| crystal | symmetry | system | experimental value | theory | remark | result |
|---|---|---|---|---|---|---|
| B7 In1 N8 | Imm2, #44 | - | - | MACE-MPA-0 (machine-learned potential) | doubtful: it includes the strain energy of another functional's geometry | energy of formation -0.53 eV per atom |
| PbZnBiCl | P-6m2 | - | - | LDA | - | volume 26.0 Å³ per atom |
| Eu1 O2 Sr1 | P4/mmm, #123 | - | - | r2SCAN | doubtful: it includes the strain energy of another functional's geometry | energy of formation -2.99 eV per atom |
| C1 Si7 | P-43m, #215 | - | - | PET-OMat-S (machine-learned potential) | - | volume 17.5 Å³ per atom |
| Co1 Rh1 Ru2 | P2/m, #10 | - | - | LDA | - | lattice constant a 4.478 Å; lattice constant b 2.607 Å; lattice constant c 4.499 Å; density 12.19 g/cm³; mean distance to the nearest neighbour 2.591 Å; β of the conventional cell 109.3 ° |
| Bi2 Ga1 Tl1 | P4/mmm, #123 | (001) plane strained biaxially by +2% | - | r2SCAN | doubtful | density of states within about 0.2 eV of the Fermi level 0.406 states/eV per atom; mean Fermi velocity 6.506 10⁵ m/s |
| Al2 C4 Hf3 Nb3 | P3m1, #156 | under an applied pressure of 8 GPa | - | r2SCAN | - | volume 13.7 Å³ per atom |
| SnF2Br2 | Cmmm | - | - | r²SCAN+D3(BJ) | - | volume 27.6 Å³ per atom |
| Cd1 S2 Zn1 | P6_3mc, #186 | - | - | PBE | - | energy of formation -0.69 eV per atom |
| Al1 Ga1 N2 | Cm, #8 | - | - | PBE0@PBE | - | computed smallest direct gap 4.979 eV |
| N3 Ta1 V1 W1 | Amm2, #38 | uniaxial [001] strain of +2.4%, laterally clamped | - | LDA | - | density of states within about 0.2 eV of the Fermi level 0.432 states/eV per atom |
| PbMg2N2 | P-3m1 | - | - | r2SCAN | without LO-TO splitting | top optical phonon 476 cm⁻¹ |
| L12 Ni3Pd | - | - | - | PBE | - | density of states within about 0.2 eV of the Fermi level 1.577 states/eV per atom; spin polarisation near the Fermi level -80.53 %; largest spin moment on one atom 0.740 μB |
| O8 Ti1 V3 | P2/m, #10 | (001) plane strained biaxially by +0.5% | - | r2SCAN | - | volume 10.0 Å³ per atom |
| B2 Co1 Fe1 | P2_1/m, #11 | (010) plane strained biaxially by +1.2% | - | PBEsol | - | longest distance from Fe to its first shell of neighbours 2.115 Å; strain normal to the (010) plane -1.266 % |
| fcc calcium metal | Fm-3m, #225 | - | C44 14 GPa (single crystal), Poisson's ratio 0.305, longitudinal speed of sound 4180 m/s, or 4.18 km/s (fcc (A1), 348 K), transverse speed of sound 2210 m/s (α (Cu type, fcc)), Debye temperature 230 K (fcc) | r²SCAN+D4 | - | elastic constant C44 18.46 GPa; Poisson's ratio (Hill average) 0.286; longitudinal speed of sound in a polycrystal 4.561 km/s; transverse speed of sound in a polycrystal 2.498 km/s; elastic Debye temperature 237.0 K |
| Hf1 N2 Ti1 | P4/mmm, #123 | - | - | MS2 | - | computed band gap 0.00 eV |
| Ge1 Nb2 Si7 Ti6 | Pmmm, #47 | - | - | PBEsol | - | volume 14.7 Å³ per atom |
| Co2 Ni1 Ti1 | P4/mmm, #123 | (100) plane strained biaxially by -1.6% | - | EAM (force field) | - | energy relative to the unstrained cell 2.897 meV/atom; mean in-plane stress, positive in tension -2.455 GPa |
| Ge1 I6 K2 Sr1 | P4/mmm, #123 | under an applied pressure of 1.5 GPa | - | PBE | - | computed band gap 1.16 eV |
| Ba1 Ce1 Cl3 N1 | Ima2, #46 | (001) plane strained biaxially by +3.6% | - | PET-OMat-S (machine-learned potential) | - | volume 28.1 Å³ per atom |
| YLuO3 | P3m1 | - | - | LAK | - | volume 13.5 Å³ per atom |
| full-Heusler MnFe2Si | - | - | saturation moment per atom 0.583 μB (L2_1) | WC | - | net moment 0.75 μB per atom |
| Sr2ZnH6 | I4/mmm | - | - | PET-MAD-S 1.6 (machine-learned potential) | - | elastic constant C44 33.58 GPa; Poisson's ratio (Hill average) 0.231; longitudinal speed of sound in a polycrystal 4.445 km/s; transverse speed of sound in a polycrystal 2.630 km/s; elastic Debye temperature 380.9 K |
| Sr2NiMoO6 | Fm-3m | -1% biaxial strain in the (001) plane | - | PBEsol | - | density 5.999 g/cm³; mean distance to the nearest neighbour 2.078 Å; shortest distance from Sr to its first shell of neighbours 2.735 Å; longest distance from Sr to its first shell of neighbours 2.761 Å; strain normal to the (001) plane 0.856 % |
| Br2 N1 Sb1 Zn4 | I-4m2, #119 | - | - | PBE+D3 | - | density of states within about 0.2 eV of the Fermi level 0.279 states/eV per atom |
| Mg2 Mn1 S3 | I-4m2, #119 | - | - | PBE | - | largest spin moment on one atom 4.497 μB |
| gallium(II) selenide (GaSe) | - | sheet, isotropic in-plane strain of +2.4% | - | PBEsol | - | lowest optical phonon at the zone centre (negative if imaginary) 54.32 cm⁻¹ |
| Ge1 In1 | I-4m2, #119 | - | - | r2SCAN | - | volume 22.6 Å³ per atom |
| Nb1 S8 Sb1 Sr4 | C2/m, #12 | - | - | r2SCAN | - | volume 26.2 Å³ per atom |
| HfSiO4 | P2 | - | - | PBEsol | - | shortest distance from O to its first shell of neighbours 1.617 Å; longest distance from O to its first shell of neighbours 1.929 Å |
| Ba2GaSbO6 | P4/mmm | - | - | vdW-DF-cx | doubtful | density of states within about 0.2 eV of the Fermi level 0.024 states/eV per atom |